First-principles data

| formula | space group | method | shear modulus μ [GPa] | Young's modulus (Y) [GPa] | Poisson ratio | ρ [g cm⁻³] | bulk modulus [GPa] | universal elastic anisotropy (AU) |
|---|---|---|---|---|---|---|---|---|
| CsRu(NH3)6(ClO4)2Cl2 | R-3 | r²SCAN+rVV10 | 7.4 | 20.0 | 0.35 | 2.44 | 21.3 | 1.9 |
| AgBO2 | I-42d | DFT-r2SCAN | 87.0 | 229 | 0.32 | 6.79 | 209 | 0.18 |
| VFeCoGe | F-43m | DFT-r2SCAN | 94.5 | 247 | 0.31 | 8.49 | 216 | 0.91 |
| TiNiIr | P63/mmc | DFT-r2SCAN | 109 | 285 | 0.31 | 12.6 | 251 | 0.32 |
| HfV2Mn3 | P4/mmm | DFT-r2SCAN | 68.1 | 162 | 0.19 | 8.21 | 87.0 | 0.04 |
| La2AgGa4Al3 | P-4m2 | DFT-r2SCAN | 42.1 | 107 | 0.27 | 6.01 | 77.3 | 0.11 |
| RbCeMnSe3 | Cmcm | r²SCAN+rVV10 | 10.9 | 28.5 | 0.31 | 4.70 | 23.0 | 12 |
| Ba2HfTiN4 | P4mm | DFT-r2SCAN | 46.5 | 122 | 0.32 | 6.83 | 107 | 1.7 |
| CaMg2Pt2 | I4/mmm | DFT-r2SCAN | 27.2 | 73.5 | 0.35 | 7.77 | 78.6 | 0.31 |
| Y6AsP5 | C2/m | DFT-r2SCAN | 62.8 | 152 | 0.21 | 4.55 | 88.3 | 0.36 |
| Zr2Pt2InBi | I-42d | DFT-r2SCAN | 58.9 | 154 | 0.31 | 11.1 | 133 | 0.05 |
| IrGaAl2 | Cmcm | DFT-r2SCAN | 36.9 | 101 | 0.37 | 8.15 | 130 | 6.2 |
| ordered Ga0.75Al0.25Se | P63mc | r²SCAN+rVV10 | 19.4 | 48.5 | 0.25 | 4.65 | 26.4 | 3.4 |
| Sc8Al2Sn | C2/m | DFT-r2SCAN | 39.3 | 99.0 | 0.26 | 3.61 | 68.3 | 2.6 |
| BaMo2F8 | Immm | r²SCAN+U | 24.9 | 65.4 | 0.31 | 4.95 | 49.9 | 7.4 |
| Hf3TiBi2P2 | P3m1 | DFT-r2SCAN | 68.4 | 172 | 0.25 | 10.7 | 116 | 0.59 |
| SrCuCrTe3 | Cmcm | r²SCAN+rVV10 | 23.9 | 61.4 | 0.29 | 6.29 | 47.1 | 0.90 |
| MnRh6Al5 | Cmmm | DFT-r2SCAN | 116 | 293 | 0.27 | 8.38 | 209 | 0.02 |
| Ag2PbP2O7 | P-1 | DFT-r2SCAN | 11.5 | 31.1 | 0.36 | 5.93 | 28.8 | 5.9 |
| Ca2MgAu6 | P-3m1 | DFT-r2SCAN | 11.7 | 33.6 | 0.43 | 11.5 | 83.3 | 0.55 |
| Ta7Mo | Cmmm | DFT-r2SCAN | 63.8 | 174 | 0.36 | 16 | 210 | 0.01 |
| CaRh6Ge3Si | P-6m2 | DFT-r2SCAN | 85.0 | 222 | 0.31 | 9.02 | 190 | 0.18 |
| YRh6Sb4 | P-6m2 | DFT-r2SCAN | 49.5 | 135 | 0.37 | 9.97 | 168 | 0.01 |
| AuGa2 | Fm-3m | DFT-r2SCAN | 19.0 | 53.1 | 0.40 | 9.85 | 88.5 | 0.64 |